Simulation summary

Q: What does r2SCAN give for a vacancy of Si in alpha-quartz SiO2 (space group P3221) (net spin 1 μB at charge -3 and 0 μB at charge -4, in a metastable form at charge -3) (remark: an unsure charge correction; less sure for a partly filled level; such values missed their lab check)?
A: The photoluminescence linewidth at 0 K for recombination of a conduction-band electron with the defect in charge state -3 is 0.58 eV and the full width at half maximum of the emission band at 0 K for hole capture at charge -4 is 0.56 eV.

Task: estimate the r2SCAN-D4/SMD//B3LYP-D4 result for the Si-N cleavage reaction in silicon nitride wet etching by aqueous HF$_{2}$⁻ (model cluster Si(NH$_{2}$)$_{2}$F-NH$_{2}$) (associative attack at 1 molar etchant, with 3 more water molecules included explicitly) (remark: this method missed its lab check; ωB97M-V's Si-N barriers are far below those from measured etch rates).
Answer: activation free energy at 25 °C (largest rise from the reactants or any earlier minimum) 31.2 kJ/mol and log10(k$_{Eyring}$/s⁻¹) per bond at 25 °C with 1 mol/L etchant 7.3

Q: What does HSE06 (relaxed in HSE06) + transition-state theory with r2SCAN prefactors give for V_O in amorphous In-Ga-Zn-O (In:Ga:Zn = 1:1:2 at. ratio) (162-atom supercell, sample 6) (remark: a learned potential made the glass; not checked against measurements)?
A: The log10(D [cm²/s]) (q = +2, T = 100 °C) is -16.0, the log10(D [cm²/s]) (q = +2, T = 200 °C) is -13.0, the log10(D [cm²/s]) (q = +2, T = 300 °C) is -11.0 and the log10(D [cm²/s]) (q = +2, T = 400 °C) is -9.6.

Q: What does ωB97M-V//ωB97X-D3(BJ) give for the formation of the TiHF$_{2}$⁺/H⁻ ion pair in electron collisions with free TiH$_{2}$F$_{2}$ molecules (remark: not checked against measurements)?
A: The thermochemical threshold at 0 K is 10.61 eV.

Task: estimate the r2SCAN+rVV10//rev-vdW-DF2 result for the reaction Ni(dmap)* → Ni(CH3N(CH3)CH2C(CH3)O)* + H* on Ni/Si-terminated NiSi(010) (axes b < a < c) (dmap: 1-dimethylamino-2-propoxide) (remark: the same calculation in rev-vdW-DF2 missed its lab check; the barrier may be too low, as DFT didn't follow the whole path).
Answer: energy barrier for the surface reaction from the adsorbed initial state 1.60 eV

Q: What does r2SCAN ΔSCF on r2SCAN+rVV10 geometries give for a C atom (bonded to 3 H and C; 2.5 Å above the adsorbate-free surface's top heavy atom; one of 2 alike) of intact adsorbed AlEt3 on clean (0001) face of Al$_{2}$O$_{3}$ in the alpha phase (at a coverage of 0.73/nm²) (remark: not checked against measurements; at best metastable, as a reacted form is lower)?
A: The ΔBE(C 1s) vs. C bonded to 3 H and C in AlEt3(g) is -0.19 eV, the initial-state part of the C 1s shift (relative to C bonded to 3 H and C in gaseous AlEt3) is 0.97 eV and the final-state (screening) part of the C 1s shift (relative to C bonded to 3 H and C in gaseous AlEt3) is -1.16 eV.

Task: estimate the r2SCAN result for La-doped tetragonal (P42/nmc) HfO$_{2}$ with La on 12.5% of cation sites and compensating vacancies on 3.12% of O sites (lattice-matched to the polar phase's (001) plane under -2% biaxial strain, own minimum-energy orientation, cation disorder from a single Hf$_{28}$La$_{4}$O$_{62}$ SQS) (remark: not checked against measurements; the tetragonal cell is distorted, and is tetragonal only on average).
Answer: shortest lattice parameter of the pseudocubic cell 5.005 angstrom, pseudocubic lattice parameter b$_{pc}$, with a$_{pc}$ ≤ b$_{pc}$ ≤ c$_{pc}$ 5.184 angstrom and longest pseudocubic lattice parameter 5.282 angstrom

Task: estimate the HSE06 (partly with r2SCAN force constants) + T-matrix and Boltzmann transport result for a substitutional P impurity at the Ge site ($\mathrm{P_{Ge}}$) in rutile germanium dioxide (q = +1, n$_{def}$ = 1 × 10²⁰ cm⁻³, no scattering by free carriers) (remark: the same calculation in r2SCAN missed its lab check on dopants that give free carriers; the defect's scattering is probably a little low).
Answer: mean phonon-defect scattering rate τ⁻¹ at 1.5 THz from the force-constant perturbation V$_{K}$ alone 0.11 ns⁻¹, mean phonon-defect scattering rate τ⁻¹ at 2 THz from the force-constant perturbation V$_{K}$ alone 0.35 ns⁻¹, mean phonon-defect scattering rate τ⁻¹ at 3 THz from the force-constant perturbation V$_{K}$ alone 2.3 ns⁻¹, mean phonon-defect scattering rate τ⁻¹ at 4 THz from the force-constant perturbation V$_{K}$ alone 11 ns⁻¹, mean phonon-defect scattering rate τ⁻¹ at 6 THz from the force-constant perturbation V$_{K}$ alone 56 ns⁻¹ and mean phonon-defect scattering rate τ⁻¹ at 8 THz from the force-constant perturbation V$_{K}$ alone 62 ns⁻¹

Q: What does transition-state theory on rev-vdW-DF2//r2SCAN+rVV10 give for dichlorobis(cyclopentadienyl)hafnium adsorbed on a full inhibitor layer of acetic acid (bound by AcOH → C2H3O2* + ½ H2; 7.4 per nm²) on pristine W(110) (1.48 nm² surface unit cell, gas-phase pressure of 10 Pa) (remark: not checked against measurements; with estimated vibrations)?
A: The log₁₀ of the equilibrium fractional surface coverage of the undissociated molecule at 250 °C, reactions excluded is -10.2.

Task: estimate the scalar-relativistic r2SCAN result for a single gas-phase pair of neutral F and Mg atoms (lowest state found, V(r)/(Z_1Z_2e²/4πε_0r)) (remark: not checked against measurements).
Answer: screening function φ(0.4 Å) 0.139, screening function φ(0.45 Å) 0.112, screening function φ(0.5 Å) 0.0918, screening function φ(0.6 Å) 0.0641, screening function φ(0.7 Å) 0.0480 and screening function φ(0.8 Å) 0.0375

Task: estimate the ωB97X-D3(BJ) result for gaseous YOF (name: fluorooxoyttrium).
Answer: Y–O separation 1.809 angstrom, Y–F separation 2.045 angstrom and angle subtended at Y by F and O 118 °

Task: estimate the transition-state theory on rev-vdW-DF2//r2SCAN+rVV10 result for the reaction [C2H5O]* + Hf(NMe2)4 → NMe2* + [C2H5O]Hf(NMe2)3 (Hf(NMe2)4 = tetrakis(dimethylamido)hafnium) at a full inhibitor layer of ethanol (bound by EtOH → C2H5O* + ½ H2; 5.9 per nm²), less one molecule per cell, on pristine Mo(110) (1.54 nm² surface unit cell, gas-phase pressure of 10 Pa) (remark: not checked against measurements; from a constrained structure, not a true saddle; the reference layer relaxed to a lower form; the separated products may be too high; the top may be a constrained point on the way into the layer; with estimated vibrations).
Answer: log10 of the net turnover frequency in s⁻¹ at 150 °C, neglecting competing reactions -30.7, log10 of the net turnover frequency in s⁻¹ at 250 °C, neglecting competing reactions -26.0 and log10 of the net turnover frequency in s⁻¹ at 350 °C, neglecting competing reactions -22.8

Task: estimate the r2SCAN molecular dynamics result for one impact of a neutral 35 eV Ar atom on bare MgO(100) (incident along the normal, on a line that passes 1.09 Å from O at the top and 1.11 Å from Mg at the top, slab at 0 K) (remark: not checked against measurements; one trajectory, not a mean).
Answer: no. of slab bonds still broken at the end 0.00

Task: estimate the r2SCAN (VASP) result for interstitial Na at the extrinsic stacking fault on (111) in Si (space group Fd-3m) (charge +1) (remark: not checked against measurements).
Answer: minimum segregation energy over sites in or beside the fault (negative for attraction) -0.724 eV

Q: What does PBEsol ΔSCF on r2SCAN+rVV10 geometries give for a surface Pt atom (bonded to 9 Pt, and to Si of the adsorbate; 0.2 Å above the adsorbate-free surface's top heavy atom) beside the adsorbed product of the step SiMe3(NMe2) → SiMe3* + NMe2* on bare Pt(111) (coverage 0.94 per nm²) (remark: its lab check passed, but had no case like this; the program warned about the relaxation's electronic state; the product may have lower forms)?
A: The Pt 4f7/2 core-level binding energy (CLBE, Fermi-level reference, aligned to one measured peak) is 71.33 eV and the Pt 4f7/2 binding energy shift relative to the substrate peak is 0.27 eV.

Q: What does r2SCAN give for Ti-doped m-ZrO$_{2}$ (P21/c), 12.5 cat% Ti (lattice-matched to the polar phase's (111) plane under -2% biaxial strain, own minimum-energy orientation, cation disorder from a single Zr$_{28}$Ti$_{4}$O$_{64}$ SQS) (remark: not checked against measurements; the monoclinic phase is strongly distorted)?
A: The one third of the trace of the static dielectric tensor at fixed strain is 26.9, the static out-of-plane κ at fixed strain, long axis ≈55° and twofold axis ≈55° from the film normal, normal within its acute angle is 25.7, the mean high-frequency relative permittivity is 5.03, the lowest principal clamped static permittivity ε^S is 17.8, the second-largest principal static permittivity at constant strain is 28.1 and the largest principal static dielectric constant at fixed strain is 34.9.

Q: What does scalar-relativistic ωB97M-V give for an isolated pair of neutral Br and Os atoms (lowest electronic state found, classical scattering by the repulsive part of the potential, by centre-of-mass energy) (remark: not checked against measurements)?
A: The diffusion cross section at 100 eV is 4.86 Å², the diffusion cross section at 300 eV is 3.18 Å², the diffusion cross section at 1000 eV is 1.80 Å² and the diffusion cross section at 3000 eV is 0.998 Å².

Q: What does LAK with a full core hole on r2SCAN geometries give for an O atom (of a hydroxyl; neighbours In at 2.25 Å (which has 5 O), In at 2.30 Å (6 O), In at 2.35 Å (6 O); H at 0.996 Å; 1.0 Å from the defect) at interstitial H (charge +1; as a hydroxyl; nearest metals In at 2.6 Å, In at 2.6 Å, In at 2.9 Å, In at 3.0 Å and In at 3.2 Å) in amorphous In2O3 (1 eV broadening, energy scale calibrated to ZnO's measured peak) (remark: not checked against measurements; a learned potential made the glass)?
A: The X-ray absorption cross-section σ at O K-edge peak 1 of 3 is 0.87 Mb, the cross section at the 2nd of 3 maxima in the O K-edge NEXAFS is 1.16 Mb and the O K-edge NEXAFS cross section at the 3rd of 3 maxima is 1.09 Mb.

Task: estimate the rev-vdW-DF2//r2SCAN+rVV10 result for tetrakis(dimethylamido)hafnium adsorbed on a full inhibitor layer of acetylacetone (enol) (bound by Hacac + NH2* → C5H7O2* + NH3; 3.4 per nm²), less one molecule per cell, on amorphous Si3N4 with 4.3 NH2 and 4.3 NH per nm² (1.16 nm² cell) (remark: not checked against measurements; one patch of a glass that a learned potential made; the slab has a lower form).
Answer: energy change on adsorption of the intact molecule (negative if bound) -0.90 eV

Q: What does HISS give for H at an interstitial site ($\mathrm{H_{i}}$) in A-lanthanum oxide (net magnetization 1 μB (q = 0), 0 μB (q = -1), metastable geometry for q = 0) (remark: one charge is never the lowest (negative U); the host also self-traps holes; such values missed their lab check)?
A: The vertical emission energy for radiative capture of a hole by the defect in charge state -1 is 0.92 eV and the vertical optical ionization energy, hole to the valence band, initial charge state 0 is 3.62 eV.

Task: estimate the r2SCAN+rVV10 result for ZB GaN containing 33.3% zinc and 16.7% niobium (cation basis) (fully relaxed Ga$_{24}$Zn$_{16}$Nb$_{8}$N$_{48}$ supercell, one special quasi-random structure).
Answer: average Bader charge of Ga 1.64 e, average Bader charge of Nb 2.32 e, average Bader charge of Zn 1.11 e and average Bader charge of N -1.58 e

Q: What does scalar-relativistic r2SCAN give for an isolated pair of neutral Ba and Os atoms (lowest electronic state found, relative to the separate atoms) (remark: not checked against measurements)?
A: The pair interaction energy at an interatomic distance of 0.9 Å is 518.8 eV, the pair interaction energy at an interatomic distance of 1 Å is 323.9 eV and the pair interaction energy at an interatomic distance of 1.1 Å is 202.4 eV.

Task: estimate the r2SCAN result for tetragonal WSi$_{2}$ (tungsten disilicide) (space group I4/mmm) (C11b structure, uniaxial tension along [101], all other stress components relaxed).
Answer: volume change at 1% tensile strain 0.7 %, volume change at 2.5% tensile strain 1.7 %, volume change at 5% tensile strain 3.5 %, volume change at 7.5% tensile strain 5.3 % and volume change at 10% tensile strain 7.0 %

Task: estimate the r2SCAN+rVV10 result for defect-pyrochlore CdSnO3 (stress-free, space group Fd-3m) (remark: not checked against measurements; the defect-pyrochlore cell's phonons weren't tested).
Answer: shortest cell length 10.277 angstrom, middle lattice parameter 10.277 angstrom, largest of the lattice constants a, b and c 10.277 angstrom, formula-unit volume 67.83 Å³ and max. displacement from ideal site 0.28 angstrom